r²SCAN+D3(BJ) gives Li2HgSiS2Se2 (Fmm2) a computed min. direct gap of 1.967 eV.
HSE06 gives vacancy-ordered double perovskite Cs2TeBr6 (Fm-3m) a computed min. direct gap of 3.026 eV and a hole eff. mass (directional harmonic avg.) of 1.865 m_0.
optB86b-vdW gives C3H3N7S3 (P-1) a computed min. direct gap of 0.972 eV.
HSE06 gives Li2LaYS4 (lithium lanthanum yttrium sulfide) (I-4m2) (same cell size and shape as Li2YLuS4) a computed min. direct gap of 2.880 eV and a median optical excitation energy of 7.061 eV.
DD-RSH-CAM+SOC gives ScAgO2 (P3m1) a computed min. direct gap of 4.223 eV.
r2SCAN predicts that Na2ScBiSe2S2 (P2/m) has a computed min. direct gap of 2.136 eV.
HSE06@PBE predicts that NaH (sodium hydride) (Fm-3m) has a computed min. direct gap of 5.811 eV.
HSE06+D3(BJ) predicts that C18H8B2N4O4 (P-1) (at 2 GPa) has a computed min. direct gap of 1.514 eV.